{"formula": "GaAs", "case": "O(As)–H(i), charge +1, spin 1/2, about Cs symmetry, nucleus: Ga with 1 H at 2.26 Å and 3 As at 2.43 to 2.45 Å, with the most spin", "xc": "DD-PBE0 on HSE06 geometries", "remark": "this charge is never the stable one", "spin-up minus spin-down electron count in the atom's Voronoi cell [electrons]": 0.276}